Calculations on K2SnI6 (space group I4/m) with r²SCAN+rVV10 yield a mass fraction released as I in the first step of 26.5 %.